DFT results

formula, symmetry, functional, valence-band spin-splitting energy [meV], VB spin-splitting coefficient α [eV Å], spin splitting of the conduction band [meV], k-linear conduction-band spin-splitting coefficient [eV Å]
KBiCu2Cl6, R-3, r2SCAN + SOC, 0.00, 0.00, 0.00, 0.00